At the a collision-limit estimate on PBE0-D3(BJ) level, the gas-phase reaction [GaMe2(NMe2)]2 → 2 GaMe2(NMe2) (remark: not checked against measurements) shows a maximum possible log10 k∞ at 200 °C, k∞ in s⁻¹ of 0.8, a maximum possible log10 k∞ at 300 °C, k∞ in s⁻¹ of 4.1 and a maximum possible log10 k∞ at 400 °C, k∞ in s⁻¹ of 6.4.